Simulation summary

compound, space group, case, method, remark, result
hydroxylated alpha-phase Al2O3 (0001) with 15.3 × 10¹⁴ bridging OH groups per cm², -, "C atom (in C10H14IrO4; bonded to H and 2 C; C-C 1.40 Å) of the adsorbed product of the step O-H* + Ir(acac)3 → O-Ir(acac)2* + Hacac, at a coverage of 0.73/nm²", r²SCAN on r²SCAN+rVV10 geometries, the product may have lower forms, ground-state q_Bader(C) 0.07 e
amorphous InGaZnO_x (In/Ga/Zn molar ratio 1/3/2), -, "O atom (bonded to 1 Ga and 3 Zn; 2.32 Å from the defect) at interstitial H (charge -1; as H on metal; nearest metals Ga at 1.6 Å, Zn at 2.3 Å, Zn at 2.4 Å, Ga at 2.7 Å and Zn at 3.1 Å)", HSE06 on r²SCAN geometries, such values missed their lab check; a learned potential made the glass; usually not the lowest form at this charge, ¹⁷O quadrupolar coupling constant C_Q 2.96 MHz
cubic BN (F-43m) with a 3.12% Be fraction on the B sublattice (2.7×10²¹ cm⁻³), -, "neutral dopants on a regular lattice, r2SCAN cell of the dopant-free crystal, SOC off", LAK on r²SCAN geometries, not checked against measurements, Fermi energy below the valence band edge for jellium doping of the pure host to the same hole density 0.326 eV
hydroxylated anatase TiO2(001) at a terminal OH coverage of 4.7 nm⁻², -, "surface O atom (bonded to Ti, and to Ti of the adsorbate; level with the adsorbate-free surface's top heavy atom; one of 2 alike) beside the adsorbed product of the step (O)2TiCl2* + H2O → (O)2TiCl(OH)* + HCl (earlier: TiCl4 binds at O-H and loses Cl as HCl, then the grafted group loses Cl as HCl to another O-H), at a coverage of 0.78/nm²", r²SCAN ΔSCF on r²SCAN+rVV10 geometries, "its lab check passed, but had no case like this; the real surface's full reconstruction is left out; the product may have lower forms", "O 1s binding energy (referenced to the vacuum level of the adsorbate-free surface, calibrated to one measured line) 535.96 eV; O 1s binding energy shift relative to the substrate peak 0.31 eV; O 1s BE shift from the substrate line (initial-state part only) -0.07 eV; final-state relaxation term in BE(O 1s) − BE(substrate O 1s) 0.38 eV"
clean InAs(110), -, "etch step *AsH2 + *AsH → *As + AsH3(g) (AsH3 forming from AsH2 and a neighbouring AsH; once the site has reacted with 3 HBr), 1.57 nm^2 surface supercell", r²SCAN+rVV10, not checked against measurements; a better way to the gas may need less; includes a rearrangement after desorption, desorption energy of the gaseous reaction product -0.11 eV
HCOOH(ads) → CHOH(ads) + O(ads) on chd-precovered (1.3 nm⁻²) Ru(0001), -, "1.59 nm² cell, chd: 1,3-cyclohexadiene", r²SCAN+rVV10//rev-vdW-DF2, the same calculation in rev-vdW-DF2 missed its lab check on clean surfaces' barriers; an adsorbed state may be short-lived; the search may have missed a lower arrangement of the layer, reverse activation energy relative to the separately adsorbed products 1.48 eV
amorphous InGaZnO_x (In/Ga/Zn molar ratio 1/4/1), -, "O atom (bonded to 1 In, 1 Ga and 1 Zn; 1.98 Å from the defect) at interstitial H (charge -1; as a hydroxyl; nearest metals Ga at 2.4 Å, Ga at 2.6 Å, Zn at 2.7 Å, Ga at 2.8 Å and In at 3.0 Å)", HSE06 on r²SCAN geometries, "such values missed their lab check; a learned potential made the glass; it may ionize in a larger cell; metals trap two of the electrons, and in HSE06 such forms are almost never as stable as charge +1", ¹⁷O quadrupolar coupling constant C_Q 4.16 MHz
aqueous etch step in which acetic acid breaks the Mo-O bond of the MoO3 model cluster MoO2(OH)-OMoO2OH, -, "plus 3 explicit H2O, etchant conc. 1 M, route beginning with attachment of the incoming group to the metal", ωB97M-V/SMD//B3LYP-D4, "this method missed its lab check; includes the metal's uptake of water; the metal may hold too few waters; forms with a further bridge, which can be much lower, were left out", "ΔG of the reactant complex vs. separated reactants (25 °C) -3.3 kJ mol⁻¹; Gibbs free energy change ΔG on going from the separated reactants to the second TS (Mo–O bond formation) at 25 °C 14.5 kJ mol⁻¹; ΔG(IM2) relative to isolated reactants (bond unbroken, new metal-bound group other than H₂O, T = 25 °C) -5.2 kJ mol⁻¹"
rutile SnO2, P42/mnm, "Nb on Sn's site next to Zn on Sn's site, in its lowest form at each charge", r²SCAN, not checked against measurements, "relaxation volume in charge state -1 with the Fermi level at the valence band maximum -0.4 Å^3; relaxation volume (charge state -1, electron reservoir at the CBM) -9.0 Å^3; gradient of formation energy against tensile biaxial strain, (001) plane, charge -1, p-type limit (E_F at VBM) -22 meV/%; rate of change of formation energy with axial tensile strain, stress applied along [100] only, charge -1, electron chemical potential at the valence band maximum -4 meV/%"
wurtzite GaN, P63mc, "Mg on Ga's site next to P on N's site, charge 0, spin 1/2, about C3v symmetry, nucleus: P with 3 Ga at 2.23 Å and 1 Mg at 2.49 Å, part of the defect and with the most spin", PBEsol on HSE06 geometries, the isotropic part lacks core polarization; in a test radical the isotropic part was over 25% off the all-electron value, "A_iso(³¹P) 151 MHz; anisotropic part of the ³¹P hyperfine tensor, (A∥ − a_iso)/2 169 MHz"
baddeleyite-type hafnia, -, "silicon–hydrogen complex (Si_Hf–H_i), total magnetic moment 0 μB for q = +1 and 1 μB for q = 0", HISS, one charge is never the lowest (negative U); such values missed their lab check, vertical photoionisation energy for electron release from charge state 0 4.61 eV
bixbyite In2O3, Ia-3, "Hf on In's site next to a vacancy of In, charge -1, spin 1/2, on the In site with 6 O at a mean 2.18 Å and the In site with 6 O at a mean 2.19 Å, about C1 symmetry, nucleus: In with 6 O at 2.12 to 2.22 Å, 2.16 Å from the atom with the most spin", HSE, this charge is never the stable one, ¹¹⁵In nuclear quadrupole coupling constant -104 MHz; η 0.65; Voronoi atomic spin population ρ -0.006 electrons; s-orbital spin population in the atom's PAW sphere -0.005 electrons; local p-channel spin population (PAW-sphere projection) -0.007 electrons; N_d↑ − N_d↓ in the atom's PAW sphere 0.001 electrons
oxygen vacancy close to the Si(001)–SiO2 interface in structural model 3, -, "5.7 Å into the amorphous SiO2 from interface 1, total charge 0, reaction: Si-Si + H2O → Si-OH + H-Si", r²SCAN, one path at one site in one model; not checked against measurements, forward reaction barrier 1.33 eV; reverse reaction barrier 3.15 eV; ΔE = E_final − E_initial -1.82 eV
otherwise clean Al0.5Ga0.5N(10-10) surface, -, "reaction CH3* + H* → CH4(g) (recombinative desorption) at two bonded surface atoms (Ga-CH3 and N-H), periodic surface cell, 1.27 nm²", HSE06-D3(BJ)//r²SCAN+rVV10, r2SCAN+rVV10 missed its lab check on barriers; one random arrangement of the alloy, ΔE‡ 2.42 eV; backward barrier from the adsorbed products 1.01 eV
diamond(111) with each outermost C atom bearing one H, -, "ordered monolayer of the alkene C20H40 (C-H* + R-CH=CH2 → C-CH2CH2R*, R = octadecyl), 5.21 molecules per square nanometre, with 2 in the computational cell", rev-vdW-DF2, not checked against measurements, grafting energy per molecule from the vapour onto the ungrafted surface (favourable when negative) -1.82 eV; reaction energy per unit area relative to the uncoated surface and gas-phase molecules (negative = favorable) -9.5 eV/nm²
gaseous SiMe3(NH2), -, name: aminotrimethylsilane, binary-encounter-Bethe (BEB) theory on Hartree-Fock orbitals with an ωB97M-V threshold, this method missed its lab check, peak value of the total electron ionisation cross-section Q_ion 14.5 Å²
scandium trialuminide (Al3Sc), Pm-3m, aluminum-site antimony (SbAl), r²SCAN, not checked against measurements, solution energy of Sb relative to bulk Sb and bulk Al 0.90 eV
amorphous InGaZnO_x (In/Ga/Zn molar ratio 3/1/2), -, "In atom (bonded to 6 O; 3.85 Å from the defect) at an O vacancy with one H 2.0 Å away (charge -1; as H on metal; the missing O was bonded to 3 In; the metals nearest to the vacant site are In at 1.7 Å, In at 1.7 Å, In at 2.2 Å, Ga at 3.6 Å and Ga at 3.6 Å)", LAK on r²SCAN geometries, "such values missed their lab check, which had only other elements; a learned potential made the glass; metals trap two of the electrons, and in HSE06 such forms are almost never as stable as charge +1", ¹¹⁵In NQCC (C_Q) 194 MHz
"SiO2(101) (α-cristobalite, 4.9 single silanols/nm²)", -, "band of the rock of CH3 bonded to N (the 4th highest in wavenumber of 4 such; 3 modes per cell) at the reacting site after the step Hf-O-H* + SiH(NMe2)3 → Hf-O-SiH(NMe2)2* + HNMe2 (earlier: HfCl4 binds at O-H and loses Cl as HCl, then H2O replaces the grafted group's Cl with OH, releasing HCl (three times)), supercell cross-section 1.6 nm²", GGA-PBEsol, "not checked against measurements; the product may have lower forms; rough, from few k-points", "infrared band strength per cell, summed over the two in-plane axes 1.4 km/mol"
m-zirconium dioxide, -, "gallium–fluorine complex (Ga_Zr–F_i), charge -1, spin 1/2, about C1 symmetry, nucleus: O with 3 Zr at 2.06 to 2.14 Å, 2.49 Å from the atom with the most spin", HSE, this charge is never the stable one, local p-channel spin population (PAW-sphere projection) 0.030 electrons
monoclinic gallium(III) oxide, -, "iron–hydrogen complex (Fe_Ga–H_i), most stable geometry for each charge state", r²SCAN, not checked against measurements, relaxation volume of the defect with charge 0 6.1 Å^3
"rock salt-type AlN:Be,Hf (12.5% Be, 12.5% Hf, relative to all cations)", -, "zero external stress, random alloy modelled by one Al36Be6Hf6N48 SQS", GGA-PBEsol, not checked against measurements, unit-cell dimension a 4.125 Å
β-Si3N4(0001) with NH2 and NH coverages of 6.0 and 6.0 nm⁻², -, "band of the N-H stretch of weakly hydrogen-bonded NH2 bonded to Hf and Si (the higher in wavenumber of 2 such; one mode per cell) at the reacting site after the step N-H* + HfBr4 → N-HfBr3* + HBr, supercell cross-section 1.5 nm²", rev-vdW-DF2, such values missed their lab check in r2SCAN+rVV10; the product may have lower forms, ω_harm 3404 1/cm
gas-phase dissociative ionization e⁻ + Zr(vinyl)(NMe2)3 → Zr(NMe2)3⁺ + C2H3 + 2 e⁻, -, -, PBE0-D3(BJ)//ωB97X-D3(BJ), not checked against measurements, thermochemical threshold at 0 K 8.60 eV
gaseous CCl4, -, name: carbon tetrachloride, G0W0@ωB97X-D3(BJ)//ωB97X-D3(BJ), -, "vertical ionization energy from occupied level 1 (counted from the HOMO, degenerate levels as one) 11.7 eV; vertical ionization energy from occupied level 2 (counted from the HOMO, degenerate levels as one) 12.6 eV; vertical ionization energy from occupied level 3 (counted from the HOMO, degenerate levels as one) 13.5 eV; vertical ionization energy from occupied level 4 (counted from the HOMO, degenerate levels as one) 16.8 eV"
IGZO (InGaZnO4), P2/m, "aluminum–vacancy complex (AlGa–VGa), ordered cations, spin moment of 1 μB in the -2 charge state and 0 μB in the -3 charge state, with the -3 state in a metastable geometry", HISS, -, mass-weighted displacement ΔQ between charge states -2 and -3 4.75 amu^½ Å; maximum ionic displacement between the -2 and -3 charge states 0.34 Å
the reaction CC(CF3)O* → CF3CO* + C* on Rh(100), -, -, RPBE//rev-vdW-DF2, not checked against measurements, ΔE_rxn (species adsorbed separately) -0.96 eV
outward diffusion of B at the TiN(100) surface, -, "1.4 B atoms/nm², from its most stable site up to 2.15 Å deep to that on the surface", r²SCAN+rVV10 on rescaled rev-vdW-DF2 geometries, "not checked against measurements; magnetic, but relaxed without spin; the highest saddle may be that of a move along the surface; the saddle leads to a state with a displaced host atom", overall barrier height excluding zero-point energy 0.35 eV
BAs (F-43m) with C on 3.12% of the B sites (1.1×10²¹ cm⁻³), -, "periodic array of neutral dopants, at the undoped r2SCAN lattice", r²SCAN, not checked against measurements, average linear lattice strain if the cell were allowed to relax -0.107 %; linear lattice strain per unit dopant concentration -0.94 Å^3; calculated band gap change due to dopant-induced lattice strain alone -0.003 eV
amorphous InGaZnO_x (In/Ga/Zn molar ratio 3/1/1), -, "Zn atom (bonded to 4 O; 3.46 Å from the defect) at an O vacancy (charge 0; the missing O was bonded to 2 In and 1 Ga; nearest metals In at 1.6 Å, Ga at 1.7 Å, In at 2.2 Å, In at 3.1 Å and Zn at 3.5 Å)", r²SCAN, not checked against measurements; a learned potential made the glass; with the core hole its sign may differ, initial-state chemical shift of the Zn 1s binding energy from its mean in the defect-free film -0.21 eV; defect-induced initial-state shift in the Zn 1s binding energy of the same atom -0.15 eV
chlorine loss from adsorbed SiClI (SiClI* → SiI* + Cl*) on the Ni/Si-terminated NiSi(010) slab with bulk axes b < a < c, -, -, rev-vdW-DF2, not checked against measurements, ΔE_rxn (species adsorbed separately) -0.17 eV
one P atom on free-standing monolayer h-BN with a four-atom hole (one N and its three neighbours) whose 6 rim atoms are replaced by O, -, -, RPBE-D3(0) on r²SCAN+rVV10 geometries, "r2SCAN+rVV10 missed the one such barrier measured; the atom probably desorbs more easily than it passes; assumes that the spin changes freely; partly strain, at r2SCAN+rVV10's lattice constant", permeation barrier across the sheet relative to the landing site 2.16 eV